DFT results

At the TPSS level, ordered Cd0.5Hg0.5Se (space group R3m, #160) shows a density of states N(E) averaged over approximately EF ± 0.2 eV of 0.226 states/eV per atom and a mean magnitude of the group velocity on the Fermi surface of 1.841 10⁵ m/s.
According to BEEF-vdW, GaNbZn2 (space group P4/mmm, #123) (-0.75% uniaxial strain parallel to [100]) has a density of states N(E) averaged over approximately EF ± 0.2 eV of 0.226 states/eV per atom, a mean magnitude of the group velocity on the Fermi surface of 7.068 10⁵ m/s, a strain energy per atom of 0.587 meV/atom and a uniaxial stress (tension positive) of -1.326 GPa.
At the AM05 level, CoCu2NPd (space group P4/mmm, #123) (remark: doubtful) shows a density of states N(E) averaged over approximately EF ± 0.2 eV of 0.701 states/eV per atom.
At the DFT (LDA) level, AuGeP (space group P3m1, #156) shows a density of states N(E) averaged over approximately EF ± 0.2 eV of 0.403 states/eV per atom and a mean magnitude of the group velocity on the Fermi surface of 9.806 10⁵ m/s.
According to WC, C3NbSiW (space group P3m1, #156) (+1.6% equibiaxial strain in (10-10)) has a density of states N(E) averaged over approximately EF ± 0.2 eV of 0.455 states/eV per atom.
According to DFT-HSE06, PtSi2Ti2 (space group P4/mbm, #127) has a density of states N(E) averaged over approximately EF ± 0.2 eV of 0.402 states/eV per atom.
At the DFT-HSE06 level, HfIr2Si2 (space group I4/mmm, #139) shows a density of states N(E) averaged over approximately EF ± 0.2 eV of 0.266 states/eV per atom, a G_VRH of 118.0 GPa, a VRH-averaged elastic modulus E of 304.0 GPa, a c11 of 391.2 GPa, a c12 of 171.8 GPa and a c13 of 148.8 GPa.
At the BEEF-vdW level, AlCu2Sn3 (space group Fmm2, #42) (-2.4% uniaxial strain parallel to [010]) shows a density of states N(E) averaged over approximately EF ± 0.2 eV of 0.392 states/eV per atom, a strain energy per atom of 2.537 meV/atom and a uniaxial stress (tension positive) of -1.609 GPa.
According to DFT-r2SCAN, PtTa (space group Pmma, #51) has a density of states N(E) averaged over approximately EF ± 0.2 eV of 0.775 states/eV per atom and a mean magnitude of the group velocity on the Fermi surface of 4.039 10⁵ m/s.
According to SCAN, FeGaMnNi (space group F-43m, #216) (P = 10 GPa) has a density of states N(E) averaged over approximately EF ± 0.2 eV of 0.497 states/eV per atom, a mean magnitude of the group velocity on the Fermi surface of 2.253 10⁵ m/s, a spin polarization near EF of 76.45 % and a largest single-site spin moment (m_max) of 3.043 Bohr magnetons.
According to rMS-RPBEl, TeZr5 (space group Cmmm, #65) (P = 8 GPa) has a density of states N(E) averaged over approximately EF ± 0.2 eV of 1.177 states/eV per atom.
According to v2-sregTM, C2InSSc4 (space group P-6m2, #187) has a density of states N(E) averaged over approximately EF ± 0.2 eV of 0.273 states/eV per atom.
At the PBEsol+SOC level, Ba2CaO6Ru (space group I4/m, #87) (remark: not the ground state) shows a density of states N(E) averaged over approximately EF ± 0.2 eV of 0.533 states/eV per atom, a largest single-site spin moment (m_max) of 1.144 Bohr magnetons and a maximum magnitude of the site-projected orbital moment of 0.064 Bohr magnetons.
According to rev-vdW-DF2, CGaV2 (space group R3m, #160) (using the Ta2GaC cell parameters) has a density of states N(E) averaged over approximately EF ± 0.2 eV of 0.728 states/eV per atom and a mean magnitude of the group velocity on the Fermi surface of 2.419 10⁵ m/s.
At the DFT-PBEsol level, elemental silver (+1.6% uniaxial strain parallel to [111]) shows a density of states N(E) averaged over approximately EF ± 0.2 eV of 0.263 states/eV per atom, a mean magnitude of the group velocity on the Fermi surface of 14.16 10⁵ m/s, an unscreened plasma energy averaged over polarisation directions of 9.160 eV, an unscreened plasma energy in the basal plane of 9.181 eV, a c-axis unscreened plasma energy of 9.119 eV and an orientationally averaged ρλ figure of merit of 8.417 10⁻¹⁶ Ω m². When unstrained Ag (Fm-3m) is measured, the plasma energy is 9.2 eV (optical constants), the plasma energy is 9.1 eV (300 K, infrared Drude fit) and the plasma energy is 9 eV.
At the DFT (LDA) level, AuTa2 (space group Fmmm, #69) (using the Ta2Pd cell parameters) shows a density of states N(E) averaged over approximately EF ± 0.2 eV of 0.619 states/eV per atom and a mean magnitude of the group velocity on the Fermi surface of 5.152 10⁵ m/s.
According to DFT-r2SCAN, ordered VGe0.5Si1.5 (space group Amm2, #38) has a density of states N(E) averaged over approximately EF ± 0.2 eV of 0.397 states/eV per atom, an unscreened plasma energy averaged over polarisation directions of 4.837 eV and an orientationally averaged ρλ figure of merit of 11.91 10⁻¹⁶ Ω m².
According to DFT-PBEsol, tungsten (space group Pm-3n, #223) (+2.4% equibiaxial strain in (110)) has a density of states N(E) averaged over approximately EF ± 0.2 eV of 0.332 states/eV per atom, a strain energy per atom of 28.80 meV/atom and an average of the two in-plane principal stresses (tension taken as positive) of 11.68 GPa.
According to DFT-r2SCAN, Ti3CuRh2 (space group P4/mmm) has a density of states N(E) averaged over approximately EF ± 0.2 eV of 1.044 states/eV per atom.
According to DFT (LDA), ordered HfS0.5Se0.5Te (space group Imm2, #44) has a density of states N(E) averaged over approximately EF ± 0.2 eV of 0.211 states/eV per atom.
At the OFR2 level, ordered ScTe0.5S0.5 (space group P6_3/mmc, #194) (-1.2% equibiaxial strain in (0001)) shows a density of states N(E) averaged over approximately EF ± 0.2 eV of 0.325 states/eV per atom, a strain energy per atom of 2.724 meV/atom and an average of the two in-plane principal stresses (tension taken as positive) of -1.766 GPa.
According to DFT-r2SCAN, CoNbTi4 (space group P4/mmm, #123) has a density of states N(E) averaged over approximately EF ± 0.2 eV of 1.048 states/eV per atom, a spin polarization near EF of 1.99 % and a largest single-site spin moment (m_max) of 1.187 Bohr magnetons.
At the DFT-PBEsol level, LaMg2Zn2 (space group I4/mmm, #139) (using the SrMg2Zn2 cell parameters) shows a density of states N(E) averaged over approximately EF ± 0.2 eV of 0.895 states/eV per atom, an unscreened plasma energy averaged over polarisation directions of 4.651 eV, an unscreened plasma energy in the basal plane of 4.894 eV, a c-axis unscreened plasma energy of 4.123 eV, an orientationally averaged ρλ figure of merit of 11.23 10⁻¹⁶ Ω m² and an ab-plane ρ × λ of 10.04 10⁻¹⁶ Ω m².
At the N12 level, Al2PtRu (space group P4/mmm, #123) shows a density of states N(E) averaged over approximately EF ± 0.2 eV of 0.192 states/eV per atom and a mean magnitude of the group velocity on the Fermi surface of 6.949 10⁵ m/s.